MACE-MPA-0 (machine-learned potential) run on titania(B), +0.75% shear, axes [001] and [010] finished: elastic strain energy = 0.138 meV atom⁻¹, τ_shear = 0.480 GPa
DFT-PBEsol run on Zr2N2Se (P63/mmc), -0.5% biaxial strain in the (0001) plane finished: elastic strain energy = 0.792 meV atom⁻¹, mean in-plane stress σ_∥ (positive = tensile) = -1.717 GPa